Calculated properties

Compound, Symmetry, System, Theory, Computed bandgap [eV], experimental value
β-CoGa, -, -, DFT-HSE06, 0.00, -
stannite CZGeS, I-42m, -0.5% biaxial strain in the (001) plane, M05-2X, 4.49, "unstrained Cu2ZnGeS4 (stannite, I-42m): band gap = 2.25 eV (300 K, direct)"
ordered Ga0.25Al0.75Sb, P-43m, -, GW (G0W0 from r²SCAN), 1.21, -
AuPdSn, F-43m, on the lattice of AuInSn, DFT-HSE06, 0.00, -